Relaxed structures from a DFT study of interstitial W in GaAs (F-43m)

They can include metastable forms and reference structures, such as a clean host or a free molecule. Learned potentials proposed many of the starting structures, and made any amorphous part.

A periodic cell (As108Ga108W, charge +1, net moment 1 μB), relaxed in HSE06:
217
Lattice="0 0 -17.0037 17.0042 0 0 0 -17.0043 0" pbc="T T T"
Ga 16.979 -16.986 -16.978
Ga 14.166 -14.161 -17
Ga 5.664 -11.332 -17
Ga 2.835 -8.467 -16.999
Ga 8.511 -8.507 -17
Ga 5.686 -5.693 -16.979
Ga 14.202 -2.833 -16.995
Ga 2.94 -2.727 -16.995
Ga 11.34 -0.004 -17
Ga 16.843 -5.823 -16.849
As 1.376 -4.288 -15.653
As 1.415 -15.576 -15.586
As 7.085 -15.588 -15.584
As 12.75 -15.582 -15.588
As 4.251 -12.753 -15.586
As 9.91 -12.762 -15.584
As 15.587 -12.748 -15.586
As 1.422 -9.911 -15.597
As 7.089 -9.921 -15.587
As 12.731 -9.942 -15.578
As 4.267 -7.095 -15.577
As 9.924 -7.086 -15.586
As 7.097 -4.254 -15.587
As 12.759 -4.248 -15.595
As 9.92 -1.417 -15.586
As 15.576 -1.4 -15.577
As 15.478 -7.196 -15.476
As 4.287 -1.383 -15.536
Ga 14.157 -16.99 -14.157
Ga 5.667 -14.17 -14.169
Ga 11.332 -14.172 -14.167
Ga 17.002 -14.162 -14.165
Ga 2.837 -11.333 -14.173
Ga 8.5 -11.341 -14.167
Ga 14.166 -11.344 -14.164
Ga 5.683 -8.515 -14.158
Ga 11.328 -8.508 -14.164
Ga 2.836 -5.673 -14.205
Ga 8.511 -5.672 -14.165
Ga 11.34 -2.833 -14.172
Ga 16.996 -2.832 -14.204
Ga 8.504 -0.002 -14.169
Ga 2.812 -16.986 -14.15
Ga 0.019 -8.547 -14.125
Ga 14.126 -5.653 -14.125
Ga 5.689 -2.857 -14.149
As 9.917 -15.589 -12.751
As 15.588 -15.583 -12.751
As 7.083 -12.755 -12.751
As 1.419 -12.748 -12.754
As 4.252 -9.921 -12.752
As 1.422 -7.076 -12.761
As 7.089 -7.085 -12.751
As 4.237 -4.259 -12.763
As 9.924 -4.251 -12.754
As 15.595 -4.247 -12.76
As 1.408 -1.431 -12.763
As 12.751 -1.416 -12.751
As 4.251 -15.584 -12.749
As 12.749 -12.758 -12.749
As 9.914 -9.923 -12.749
As 15.58 -9.941 -12.731
As 12.73 -7.094 -12.73
As 7.089 -1.417 -12.748
Ga 2.834 -14.167 -11.335
Ga 8.502 -14.171 -11.335
Ga 14.168 -14.172 -11.331
Ga 0.001 -11.35 -11.322
Ga 5.668 -11.339 -11.334
Ga 11.334 -11.339 -11.333
Ga 2.837 -8.499 -11.339
Ga 8.5 -8.505 -11.331
Ga 14.166 -8.508 -11.328
Ga -0.001 -5.669 -11.338
Ga 5.664 -5.672 -11.34
Ga 11.322 -5.669 -11.321
Ga 2.833 -2.835 -11.34
Ga 8.507 -2.836 -11.335
Ga 14.173 -2.832 -11.339
Ga 5.669 0 -11.335
Ga 11.335 -0.001 -11.334
Ga 17.001 -0.004 -11.341
As 1.415 -15.588 -9.925
As 7.085 -15.587 -9.919
As 12.752 -15.589 -9.917
As 4.25 -12.753 -9.919
As 9.917 -12.755 -9.917
As 15.585 -12.761 -9.911
As 1.419 -9.918 -9.924
As 7.083 -9.921 -9.917
As 12.749 -9.923 -9.914
As 4.251 -7.086 -9.919
As 9.91 -7.088 -9.91
As 15.587 -7.086 -9.924
As 1.417 -4.251 -9.924
As 7.085 -4.253 -9.925
As 12.754 -4.25 -9.924
As 4.25 -1.418 -9.924
As 9.92 -1.418 -9.919
As 15.587 -1.417 -9.919
Ga 2.837 -17 -8.51
Ga 0.002 -14.173 -8.499
Ga 5.67 -14.167 -8.505
Ga 11.336 -14.171 -8.501
Ga 2.834 -11.337 -8.505
Ga 8.502 -11.337 -8.501
Ga 14.168 -11.341 -8.5
Ga 5.667 -8.503 -8.503
Ga 11.332 -8.505 -8.5
Ga 17.002 -8.507 -8.511
Ga 2.835 -5.667 -8.508
Ga 8.499 -5.668 -8.498
Ga 14.166 -5.671 -8.511
Ga 0.002 -2.834 -8.508
Ga 5.674 -2.832 -8.511
Ga 11.337 -2.835 -8.506
Ga 8.506 0.001 -8.505
Ga 14.17 -0.001 -8.503
As 4.25 -15.582 -7.091
As 9.92 -15.587 -7.085
As 15.586 -15.587 -7.085
As 7.085 -12.753 -7.085
As 12.752 -12.755 -7.083
As 1.415 -12.747 -7.084
As 4.251 -9.923 -7.088
As 9.917 -9.921 -7.083
As 15.588 -9.921 -7.09
As 1.415 -7.086 -7.097
As 7.085 -7.088 -7.084
As 12.75 -7.084 -7.09
As 9.925 -4.253 -7.085
As 15.586 -4.254 -7.096
As 4.254 -4.248 -7.093
As 1.421 -1.416 -7.092
As 7.091 -1.418 -7.091
As 12.749 -1.417 -7.088
Ga 0.016 -16.992 -5.68
Ga 5.686 -16.986 -5.686
Ga 2.837 -14.162 -5.672
Ga 8.506 -14.167 -5.669
Ga 14.17 -14.169 -5.667
Ga 5.669 -11.338 -5.668
Ga 11.335 -11.339 -5.667
Ga 17.001 -11.332 -5.664
Ga 2.812 -8.522 -5.686
Ga 8.504 -8.503 -5.666
Ga 14.157 -8.515 -5.683
Ga 5.681 -5.654 -5.68
Ga 11.34 -5.672 -5.664
Ga 16.979 -5.694 -5.686
Ga 14.151 -2.857 -5.686
Ga 2.863 -2.809 -5.68
Ga 8.511 -2.832 -5.673
Ga 11.335 0 -5.668
As 1.421 -15.58 -4.252
As 7.091 -15.582 -4.251
As 12.749 -15.584 -4.251
As 9.92 -12.753 -4.25
As 15.587 -12.753 -4.251
As 4.25 -12.748 -4.25
As 7.089 -9.924 -4.251
As 12.751 -9.921 -4.252
As 4.287 -7.136 -4.285
As 9.92 -7.086 -4.251
As 15.576 -7.095 -4.268
As 1.416 -4.253 -4.312
As 7.093 -4.247 -4.253
As 4.268 -1.399 -4.269
As 9.924 -1.418 -4.25
As 15.539 -1.383 -4.285
As 1.408 -9.909 -4.237
As 12.762 -4.259 -4.238
Ga 2.863 -16.992 -2.86
Ga 2.94 -5.678 -2.941
Ga 5.681 -2.806 -2.862
Ga 16.992 -2.733 -2.935
Ga 8.511 -16.999 -2.836
Ga 14.151 -16.986 -2.811
Ga 0.002 -14.165 -2.834
Ga 5.674 -14.162 -2.836
Ga 11.337 -14.166 -2.833
Ga 2.834 -11.332 -2.833
Ga 8.507 -11.337 -2.832
Ga 14.173 -11.333 -2.836
Ga 5.689 -8.523 -2.811
Ga 11.34 -8.5 -2.836
Ga 16.995 -8.468 -2.836
Ga 8.509 -5.667 -2.834
Ga 14.202 -5.677 -2.835
Ga 11.34 -2.835 -2.833
As 4.254 -15.579 -1.42
As 9.925 -15.587 -1.415
As 15.586 -15.576 -1.414
As 1.417 -12.749 -1.417
As 7.085 -12.747 -1.415
As 12.754 -12.748 -1.418
As 4.237 -9.91 -1.409
As 9.924 -9.919 -1.418
As 15.595 -9.912 -1.421
As 7.097 -7.086 -1.414
As 12.759 -7.078 -1.42
As 1.376 -7.02 -1.381
As 9.924 -4.251 -1.417
As 15.644 -4.293 -1.376
W 1.42 -4.243 -1.425
As 4.31 -4.25 -1.418
As 1.417 -1.356 -1.415
As 7.093 -1.415 -1.421
As 12.762 -1.431 -1.409
Ga 5.681 -16.993 -0.014
Ga 2.835 -14.164 -0.002
Ga 8.499 -14.174 0
Ga 11.322 -11.351 0.001
Ga -0.001 -11.334 0.001
Ga 14.126 -8.547 -0.016
Ga 11.338 -5.669 0.001
Ga 8.508 -2.834 -0.002

A periodic cell (As108Ga108W, charge +3, net moment 3 μB), relaxed in HSE06:
217
Lattice="0 0 -17.0037 17.0042 0 0 0 -17.0043 0" pbc="T T T"
Ga 11.332 -17.002 -16.997
Ga 16.97 -16.999 -16.971
Ga 14.168 -14.166 -16.997
Ga 5.672 -11.341 -16.995
Ga 2.868 -8.508 -16.969
Ga 8.507 -8.506 -16.995
Ga 5.674 -5.702 -16.969
Ga 14.165 -2.8 -16.971
Ga 16.866 -5.806 -16.866
Ga 2.971 -2.696 -16.866
As 1.417 -15.587 -15.595
As 7.098 -15.575 -15.58
As 12.747 -15.581 -15.588
As 4.252 -12.756 -15.586
As 9.919 -12.753 -15.586
As 15.587 -12.751 -15.587
As 1.418 -9.921 -15.594
As 7.092 -9.926 -15.586
As 12.741 -9.932 -15.58
As 4.275 -7.109 -15.563
As 9.922 -7.086 -15.586
As 1.417 -4.252 -15.617
As 7.087 -4.252 -15.594
As 12.753 -4.251 -15.595
As 9.917 -1.417 -15.587
As 15.565 -1.395 -15.566
As 15.499 -7.177 -15.495
As 4.343 -1.329 -15.495
Ga 8.509 -17.002 -14.166
Ga 5.672 -14.165 -14.165
Ga 11.332 -14.166 -14.166
Ga 16.998 -14.167 -14.167
Ga 2.843 -11.341 -14.166
Ga 8.508 -11.342 -14.165
Ga 14.168 -11.343 -14.166
Ga 11.331 -8.506 -14.165
Ga 2.868 -5.702 -14.164
Ga 8.507 -5.677 -14.166
Ga 11.333 -2.827 -14.167
Ga 16.971 -2.8 -14.165
Ga 2.809 -16.964 -14.128
Ga 14.143 -16.977 -14.143
Ga 0.029 -8.545 -14.127
Ga 5.697 -8.531 -14.14
Ga 14.13 -5.643 -14.128
Ga 5.711 -2.863 -14.127
As 9.92 -15.585 -12.751
As 1.417 -12.754 -12.756
As 7.087 -12.753 -12.751
As 12.751 -12.754 -12.751
As 9.919 -9.921 -12.751
As 1.418 -7.078 -12.751
As 4.244 -4.252 -12.751
As 9.92 -4.251 -12.756
As 15.595 -4.251 -12.752
As 1.417 -1.425 -12.752
As 4.258 -15.575 -12.74
As 15.587 -15.581 -12.748
As 4.252 -9.926 -12.746
As 15.581 -9.932 -12.74
As 7.092 -7.086 -12.746
As 12.741 -7.092 -12.74
As 7.098 -1.411 -12.74
As 12.747 -1.417 -12.748
Ga 5.672 -17.002 -11.329
Ga 11.332 -17.001 -11.332
Ga 16.997 -17.002 -11.332
Ga 2.834 -14.164 -11.329
Ga 8.504 -14.169 -11.334
Ga 14.167 -14.166 -11.332
Ga 0.003 -11.343 -11.329
Ga 5.673 -11.342 -11.33
Ga 11.335 -11.338 -11.334
Ga 2.843 -8.506 -11.331
Ga 8.508 -8.507 -11.33
Ga 14.168 -8.506 -11.329
Ga 0 -5.669 -11.327
Ga 5.672 -5.677 -11.331
Ga 11.33 -5.668 -11.329
Ga 2.835 -2.834 -11.327
Ga 8.509 -2.837 -11.329
Ga 14.168 -2.827 -11.332
As 1.417 -15.59 -9.919
As 7.086 -15.585 -9.918
As 12.75 -15.584 -9.921
As 4.252 -12.753 -9.919
As 9.919 -12.753 -9.919
As 15.586 -12.752 -9.92
As 1.417 -9.916 -9.918
As 7.087 -9.921 -9.919
As 12.751 -9.92 -9.918
As 4.252 -7.086 -9.916
As 9.919 -7.086 -9.919
As 15.587 -7.085 -9.921
As 1.417 -4.251 -9.919
As 7.082 -4.251 -9.918
As 12.756 -4.251 -9.919
As 4.251 -1.417 -9.921
As 9.918 -1.416 -9.92
As 15.586 -1.416 -9.918
Ga 2.841 -17.002 -8.506
Ga 8.506 -17.001 -8.506
Ga 14.166 -17 -8.51
Ga 0.002 -14.163 -8.509
Ga 5.672 -14.166 -8.506
Ga 11.335 -14.169 -8.504
Ga 2.834 -11.343 -8.508
Ga 8.504 -11.338 -8.503
Ga 14.167 -11.34 -8.506
Ga 5.672 -8.506 -8.507
Ga 11.332 -8.506 -8.506
Ga 16.998 -8.504 -8.505
Ga 2.835 -5.668 -8.51
Ga 8.509 -5.668 -8.508
Ga 14.168 -5.675 -8.506
Ga -0.001 -2.833 -8.51
Ga 5.67 -2.827 -8.505
Ga 11.329 -2.836 -8.509
As 4.25 -15.581 -7.091
As 9.917 -15.584 -7.088
As 15.579 -15.573 -7.1
As 1.417 -12.753 -7.082
As 7.086 -12.754 -7.087
As 12.75 -12.751 -7.088
As 4.258 -9.932 -7.097
As 9.92 -9.92 -7.087
As 15.587 -9.924 -7.091
As 1.417 -7.077 -7.086
As 7.098 -7.092 -7.097
As 12.747 -7.084 -7.091
As 4.243 -4.251 -7.085
As 9.919 -4.251 -7.082
As 15.594 -4.25 -7.087
As 1.416 -1.424 -7.087
As 7.09 -1.417 -7.091
As 12.739 -1.409 -7.1
Ga 0.025 -16.961 -5.711
Ga 5.695 -16.977 -5.695
Ga 11.328 -17 -5.672
Ga 2.841 -14.166 -5.67
Ga 8.506 -14.166 -5.671
Ga 14.166 -14.162 -5.672
Ga 5.672 -11.343 -5.671
Ga 11.332 -11.34 -5.671
Ga 16.997 -11.34 -5.67
Ga 2.809 -8.544 -5.709
Ga 8.509 -8.506 -5.671
Ga 14.143 -8.529 -5.695
Ga 11.332 -5.675 -5.67
Ga 16.97 -5.701 -5.673
Ga 5.709 -5.643 -5.709
Ga 14.127 -2.859 -5.711
Ga 2.867 -2.8 -5.673
Ga 8.506 -2.827 -5.67
As 7.09 -15.581 -4.251
As 12.739 -15.573 -4.259
As 4.251 -12.751 -4.251
As 9.918 -12.752 -4.252
As 15.586 -12.755 -4.252
As 7.098 -9.932 -4.257
As 12.747 -9.924 -4.251
As 4.343 -7.177 -4.339
As 9.917 -7.085 -4.251
As 15.565 -7.106 -4.273
As 4.272 -1.395 -4.273
As 9.921 -1.416 -4.252
As 15.494 -1.324 -4.344
As 1.416 -15.585 -4.244
As 1.417 -9.92 -4.243
As 1.418 -4.252 -4.219
As 7.086 -4.251 -4.243
As 12.751 -4.25 -4.244
Ga 2.971 -5.806 -2.972
Ga 16.865 -2.695 -2.973
Ga 2.867 -16.999 -2.868
Ga 16.971 -8.507 -2.868
Ga 14.165 -5.701 -2.868
Ga 5.673 -2.8 -2.868
Ga 8.506 -17.002 -2.841
Ga 14.127 -16.961 -2.809
Ga -0.001 -14.162 -2.834
Ga 5.67 -14.167 -2.841
Ga 11.329 -14.163 -2.832
Ga 2.835 -11.345 -2.834
Ga 8.509 -11.343 -2.831
Ga 14.168 -11.34 -2.841
Ga 5.711 -8.545 -2.805
Ga 11.333 -8.504 -2.841
Ga 8.511 -5.669 -2.834
Ga 11.328 -2.833 -2.835
As 4.243 -15.587 -1.417
As 9.919 -15.59 -1.417
As 15.594 -15.585 -1.418
As 1.417 -12.753 -1.417
As 7.082 -12.754 -1.417
As 12.756 -12.753 -1.417
As 4.244 -9.921 -1.416
As 9.92 -9.916 -1.417
As 15.595 -9.92 -1.417
As 1.418 -7.055 -1.417
As 7.087 -7.078 -1.416
As 12.753 -7.077 -1.417
W 1.418 -4.252 -1.416
As 4.221 -4.252 -1.417
As 9.919 -4.251 -1.417
As 15.619 -4.252 -1.416
As 1.418 -1.449 -1.416
As 7.086 -1.425 -1.417
As 12.751 -1.424 -1.418
Ga 5.71 -16.964 -0.026
Ga 2.834 -14.163 0
Ga 8.509 -14.164 0
Ga 0 -11.344 0.001
Ga 11.33 -11.343 0
Ga 14.13 -8.544 -0.026
Ga 11.328 -5.668 0
Ga 8.511 -2.834 0.001

A periodic cell (As108Ga108W, charge +2, net moment 2 μB), relaxed in HSE06:
217
Lattice="0 0 -17.0037 17.0042 0 0 0 -17.0043 0" pbc="T T T"
Ga 11.329 -17.001 -16.998
Ga 16.974 -16.99 -16.97
Ga 14.167 -14.163 -16.998
Ga 5.667 -11.336 -16.997
Ga 2.85 -8.483 -16.988
Ga 8.502 -8.501 -16.997
Ga 5.649 -5.684 -16.988
Ga 14.155 -2.804 -16.97
Ga 16.823 -5.776 -16.896
Ga 2.943 -2.654 -16.896
As 1.418 -4.253 -15.656
As 1.417 -15.58 -15.587
As 7.098 -15.576 -15.58
As 12.747 -15.582 -15.589
As 4.252 -12.755 -15.585
As 9.919 -12.754 -15.585
As 15.588 -12.75 -15.587
As 1.421 -9.916 -15.598
As 7.089 -9.923 -15.586
As 12.742 -9.933 -15.58
As 4.267 -7.102 -15.571
As 9.921 -7.087 -15.585
As 7.081 -4.255 -15.598
As 12.745 -4.252 -15.587
As 9.915 -1.418 -15.587
As 15.567 -1.397 -15.571
As 15.512 -7.179 -15.493
As 4.345 -1.342 -15.493
Ga 5.672 -14.166 -14.166
Ga 11.334 -14.168 -14.165
Ga 17.001 -14.163 -14.165
Ga 2.841 -11.336 -14.171
Ga 8.506 -11.34 -14.166
Ga 14.169 -11.343 -14.165
Ga 5.688 -8.522 -14.15
Ga 11.331 -8.506 -14.166
Ga 2.85 -5.684 -14.189
Ga 8.502 -5.675 -14.171
Ga 11.329 -2.831 -14.165
Ga 16.989 -2.819 -14.195
Ga 8.509 0.001 -14.165
Ga 2.815 -16.97 -14.134
Ga 14.148 -16.983 -14.15
Ga 0.029 -8.546 -14.126
Ga 14.136 -5.65 -14.134
Ga 5.712 -2.863 -14.126
As 7.088 -12.753 -12.751
As 1.419 -12.749 -12.755
As 9.919 -9.922 -12.751
As 1.421 -7.074 -12.757
As 4.24 -4.256 -12.757
As 9.915 -4.254 -12.755
As 15.598 -4.248 -12.761
As 1.413 -1.429 -12.761
As 4.258 -15.576 -12.74
As 9.921 -15.587 -12.75
As 15.587 -15.582 -12.75
As 12.753 -12.756 -12.75
As 4.252 -9.923 -12.749
As 15.583 -9.936 -12.736
As 7.089 -7.086 -12.749
As 12.742 -7.092 -12.74
As 7.102 -1.413 -12.736
As 12.747 -1.417 -12.75
Ga 2.834 -14.164 -11.331
Ga 8.505 -14.171 -11.334
Ga 14.169 -14.17 -11.33
Ga 0.002 -11.347 -11.325
Ga 5.672 -11.34 -11.333
Ga 11.336 -11.339 -11.334
Ga 2.841 -8.501 -11.337
Ga 8.506 -8.506 -11.333
Ga 14.169 -8.507 -11.329
Ga -0.001 -5.668 -11.334
Ga 5.667 -5.675 -11.337
Ga 11.329 -5.669 -11.331
Ga 2.834 -2.834 -11.334
Ga 8.513 -2.837 -11.325
Ga 14.172 -2.83 -11.339
Ga 5.673 0.001 -11.329
Ga 11.335 0.001 -11.33
Ga 17 -0.002 -11.339
As 1.416 -15.59 -9.923
As 7.088 -15.587 -9.917
As 12.754 -15.588 -9.917
As 4.253 -12.754 -9.919
As 9.92 -12.755 -9.918
As 15.588 -12.759 -9.914
As 1.419 -9.917 -9.923
As 7.088 -9.922 -9.919
As 12.753 -9.923 -9.917
As 4.253 -7.087 -9.917
As 9.919 -7.088 -9.919
As 15.588 -7.086 -9.923
As 1.417 -4.252 -9.922
As 7.083 -4.254 -9.923
As 12.755 -4.25 -9.923
As 4.251 -1.418 -9.923
As 9.925 -1.418 -9.914
As 15.587 -1.417 -9.92
Ga 2.839 -17.001 -8.509
Ga 0.002 -14.172 -8.501
Ga 5.673 -14.168 -8.505
Ga 11.337 -14.171 -8.501
Ga 2.834 -11.342 -8.509
Ga 8.505 -11.339 -8.502
Ga 14.169 -11.342 -8.503
Ga 5.672 -8.506 -8.507
Ga 11.334 -8.507 -8.504
Ga 17.001 -8.507 -8.509
Ga 2.835 -5.669 -8.51
Ga 8.507 -5.669 -8.509
Ga 14.167 -5.674 -8.509
Ga 0.001 -2.835 -8.51
Ga 5.673 -2.831 -8.509
Ga 11.338 -2.837 -8.501
Ga 8.508 0.001 -8.503
Ga 14.171 -0.001 -8.504
As 4.249 -15.582 -7.091
As 9.921 -15.588 -7.085
As 15.586 -15.587 -7.086
As 7.089 -12.756 -7.086
As 12.754 -12.756 -7.085
As 1.416 -12.749 -7.083
As 4.258 -9.933 -7.096
As 9.921 -9.923 -7.086
As 15.587 -9.923 -7.091
As 1.417 -7.086 -7.092
As 7.098 -7.093 -7.097
As 12.747 -7.084 -7.091
As 4.251 -4.252 -7.093
As 9.915 -4.25 -7.083
As 15.591 -4.254 -7.092
As 1.419 -1.421 -7.092
As 7.088 -1.417 -7.091
As 12.752 -1.416 -7.086
Ga 0.025 -16.985 -5.688
Ga 5.688 -16.983 -5.69
Ga 2.84 -14.164 -5.672
Ga 8.508 -14.17 -5.669
Ga 14.171 -14.169 -5.668
Ga 5.673 -11.343 -5.67
Ga 11.335 -11.342 -5.669
Ga 17 -11.334 -5.666
Ga 2.815 -8.538 -5.702
Ga 8.509 -8.507 -5.67
Ga 14.148 -8.523 -5.69
Ga 11.329 -5.674 -5.672
Ga 16.974 -5.702 -5.683
Ga 5.704 -5.65 -5.702
Ga 14.15 -2.859 -5.688
Ga 2.868 -2.804 -5.683
Ga 8.5 -2.83 -5.666
Ga 11.335 -0.001 -5.668
As 7.088 -15.582 -4.251
As 12.752 -15.587 -4.252
As 9.925 -12.759 -4.251
As 15.587 -12.753 -4.251
As 4.251 -12.75 -4.251
As 7.102 -9.936 -4.255
As 12.748 -9.923 -4.251
As 4.345 -7.179 -4.326
As 9.915 -7.086 -4.251
As 15.567 -7.101 -4.271
As 1.449 -4.283 -4.283
As 4.267 -1.397 -4.271
As 9.918 -1.417 -4.251
As 15.547 -1.378 -4.291
As 1.419 -15.581 -4.247
As 1.413 -9.911 -4.24
As 12.746 -4.254 -4.248
As 7.077 -4.248 -4.24
Ga 2.942 -5.776 -3.014
Ga 2.868 -16.99 -2.864
Ga 14.155 -5.702 -2.864
Ga 16.929 -2.76 -2.91
Ga 14.15 -16.985 -2.809
Ga 0.001 -14.163 -2.833
Ga 5.673 -14.163 -2.837
Ga 11.338 -14.172 -2.832
Ga 2.834 -11.338 -2.835
Ga 8.513 -11.348 -2.832
Ga 14.172 -11.334 -2.839
Ga 5.712 -8.546 -2.805
Ga 11.329 -8.508 -2.837
Ga 16.989 -8.478 -2.849
Ga 8.504 -5.668 -2.835
Ga 5.644 -2.819 -2.849
Ga 11.328 -2.835 -2.833
Ga 8.5 -0.002 -2.839
As 4.251 -15.58 -1.417
As 9.915 -15.59 -1.418
As 15.591 -15.581 -1.415
As 1.417 -12.75 -1.417
As 7.083 -12.749 -1.415
As 12.755 -12.749 -1.418
As 4.24 -9.916 -1.413
As 9.915 -9.918 -1.415
As 15.598 -9.911 -1.421
As 7.081 -7.074 -1.413
As 12.746 -7.086 -1.417
As 1.418 -7.017 -1.416
As 4.183 -4.252 -1.416
As 9.916 -4.252 -1.417
As 15.554 -4.283 -1.385
W 1.4 -4.234 -1.435
As 1.449 -1.386 -1.385
As 7.077 -1.429 -1.421
As 12.746 -1.421 -1.415
Ga 5.704 -16.97 -0.019
Ga 2.835 -14.163 0
Ga 8.507 -14.164 0
Ga -0.001 -11.338 -0.001
Ga 11.329 -11.342 0
Ga 14.136 -8.538 -0.019
Ga 11.328 -5.669 0
Ga 8.504 -2.834 -0.001
